{"compound": "orthorhombic ordered Sn0.5Ge0.5Se0.5Te0.5", "space_group": "Pmn21", "method": "r²SCAN+rVV10", "electron effective mass m* [m₀]": 0.24}
{"compound": "tetragonal ordered Hg0.2Zn0.8S", "space_group": "I-4", "method": "LDA", "electron effective mass m* [m₀]": 0.13}
{"compound": "rhombohedral ordered AlP0.75As0.25", "space_group": "R3m", "method": "r²SCAN+D3(BJ)", "electron effective mass m* [m₀]": 0.32}
{"compound": "rhombohedral Cs3TlF4", "space_group": "R3m", "method": "r²SCAN", "electron effective mass m* [m₀]": 0.66}
{"compound": "cubic Mg2AlNbO6", "space_group": "Fm-3m", "method": "r²SCAN+rVV10", "electron effective mass m* [m₀]": 0.35}
{"compound": "MgHgZn2Se4", "space_group": "P3m1", "method": "PBEsol", "electron effective mass m* [m₀]": 0.06}
{"compound": "orthorhombic CdAlNO", "space_group": "Pmc21", "method": "MVS", "electron effective mass m* [m₀]": 0.25}
{"compound": "cubic Ba2TiMnO6", "space_group": "Fm-3m", "method": "PBEsol+U", "remark": "not the ground state; doubtful", "electron effective mass m* [m₀]": 0.36}
{"compound": "monoclinic ordered FrAu3Se0.5S1.5", "space_group": "Cm", "method": "PBEsol", "remark": "doubtful", "electron effective mass m* [m₀]": 0.32}
{"compound": "tetragonal BeZnSnPbAs4", "space_group": "I-4", "method": "HSE06", "remark": "doubtful", "electron effective mass m* [m₀]": 0.16}
{"compound": "tetragonal Li2CaZnSb2", "space_group": "P-4m2", "method": "r²SCAN", "electron effective mass m* [m₀]": 0.15}
{"compound": "BaVPO6", "space_group": "P312", "method": "MS1", "electron effective mass m* [m₀]": 1.61}
{"compound": "Mg6TeS5", "space_group": "Pm", "method": "r²SCAN+D3(BJ)", "electron effective mass m* [m₀]": 0.27}
{"compound": "Pb3CdSTe3", "space_group": "Amm2", "method": "PBEsol", "electron effective mass m* [m₀]": 0.15}
{"compound": "monoclinic InGa2Te2Se", "space_group": "Cm", "method": "LDA", "electron effective mass m* [m₀]": 0.17}
{"compound": "Bi4Sb2S3", "space_group": "P-3m1", "method": "r²SCAN+D3(BJ)", "electron effective mass m* [m₀]": 0.11}
{"compound": "hexagonal CsLiSe", "space_group": "P-6m2", "method": "PBEsol", "electron effective mass m* [m₀]": 0.29}
{"compound": "monoclinic ordered ZnS0.25Te0.75", "space_group": "Cm", "method": "r²SCAN", "electron effective mass m* [m₀]": 0.15}
{"compound": "Ba2AuAs", "space_group": "R-3m", "method": "HSE06", "electron effective mass m* [m₀]": 0.32}
{"compound": "LuScCu2O2S2", "space_group": "P4mm", "method": "TASK", "electron effective mass m* [m₀]": 1.71}
{"compound": "trigonal Ca3SrNb2O9", "space_group": "P-3m1", "method": "PBEsol", "electron effective mass m* [m₀]": 0.73}
{"compound": "tetragonal BeCd3Se4", "space_group": "I-42m", "method": "HSE06", "electron effective mass m* [m₀]": 0.14}
{"compound": "rhombohedral Zn2GaBiO6", "space_group": "R3", "method": "rSCAN", "electron effective mass m* [m₀]": 0.20}
{"compound": "tetragonal Sr2Cu2CdO2Se2", "space_group": "I4/mmm", "method": "r²SCAN", "electron effective mass m* [m₀]": 0.17}